GGA-PBEsol predicts that Ti3MoRh (Cmcm) has an enthalpy of formation of -0.44 eV per atom.
MS1 gives hexagonal Ti4C3Ge (P63/mmc, #194) (remark: doubtful: it includes the strain energy of another functional's geometry) an enthalpy of formation of -0.90 eV per atom.
r²SCAN predicts that Ti2CuAl3 (P63/mmc) has an enthalpy of formation of -0.45 eV per atom.
r²SCAN gives Y2ZrSb3 (I4/mmm) an enthalpy of formation of -1.15 eV per atom.
r²SCAN predicts that orthorhombic B4AlSbP2As2 (Imm2, #44) has an enthalpy of formation of -0.07 eV per atom.
r²SCAN predicts that monoclinic Mo2Ta4Zr2Si3Ge (C2, #5) has an enthalpy of formation of -0.50 eV per atom.
r²SCAN predicts that Pd8CdAu7Bi2 (Cm) has an enthalpy of formation of -0.16 eV per atom.
PET-OMat-S+D3(BJ) (machine-learned potential) predicts that a freestanding sheet of monoclinic In4S3Se3 (Pm, #6) (1-layer-thick film) has an enthalpy of formation of -0.50 eV per atom.